Simulation summary

## L10 VIr
GGA-PBE results
electronic density of states near the Fermi level (within about 0.2 eV): 1.107 states/eV per atom
average band velocity magnitude at E_F: 4.293 10⁵ m/s

## RuPt [P-6m2, no. 187], +1.5% biaxial strain parallel to (11-20)
WC results
electronic density of states near the Fermi level (within about 0.2 eV): 1.455 states/eV per atom
average band velocity magnitude at E_F: 3.505 10⁵ m/s

## Co3Fe [Pm-3m, no. 221]
DFT-LDA results
electronic density of states near the Fermi level (within about 0.2 eV): 1.597 states/eV per atom
average band velocity magnitude at E_F: 2.381 10⁵ m/s
spin polarization around the Fermi energy: -13.31 %
largest atomic spin magnetic moment: 2.237 μ_B

## MoReS6 [P4/m, no. 83], under 4 GPa
GGA-PBE results
electronic density of states near the Fermi level (within about 0.2 eV): 0.346 states/eV per atom